DFT results

Compound	System	Method	Remark	Result
β-Si3N4(0001) with 6.0 NH2 and 6.0 NH per nm²	reaction N-H* + As(NMe2)3 → N-As(NMe2)2* + HNMe2 (first ligand exchange), 1.50 nm² cell	transition-state theory on r²SCAN+rVV10	this method missed its lab check on barriers	log10 of the rate constant (s⁻¹) for reaction from the adsorbed state at 100 °C -4.5; log10 of the rate constant (s⁻¹) for reaction from the adsorbed state at 200 °C -0.9; log10 of the rate constant (s⁻¹) for reaction from the adsorbed state at 300 °C 1.4; log10 of the rate constant (s⁻¹) for reaction from the adsorbed state at 400 °C 3.0
hydroxylated α-cristobalite SiO2(101) (single silanols, 4.9 OH/nm²)	reaction B-O-H* + Sn(NMe2)4 → B-O-Sn(NMe2)3* + HNMe2 (next cycle's ligand exchange; following O-H* + BCl3 → O-BCl2* + HCl and then O-BCl2* + H2O → O-BCl(OH)* + HCl and then O-BCl(OH)* + H2O → O-B(OH)2* + HCl; the grafted B is bonded to one O of the surface), 1.63 nm² cell	transition-state theory on HSE06-D3(BJ)//r²SCAN+rVV10	r2SCAN+rVV10 missed its lab check on barriers; a lower path may exist; the products lie above the transition state	log10 of the rate constant (s⁻¹) for reaction from the adsorbed state at 100 °C 7.6; log10 of the rate constant (s⁻¹) for reaction from the adsorbed state at 200 °C 8.5; log10 of the rate constant (s⁻¹) for reaction from the adsorbed state at 300 °C 9.2; log10 of the rate constant (s⁻¹) for reaction from the adsorbed state at 400 °C 9.6
otherwise H-covered Ge(110)	reaction GeH3* + H* → GeH2* + H2(g) (elimination from an adsorbed fragment; the group's H leaves with the other site's H) at two bonded surface atoms (Ge-GeH3 and Ge-H), 1.36 nm² cell	transition-state theory on RPBE//r²SCAN+rVV10	not checked against measurements	log10 k (k in s⁻¹) at 300 °C -1.0; log10 k (k in s⁻¹) at 400 °C 1.1; log10 k (k in s⁻¹) at 500 °C 2.7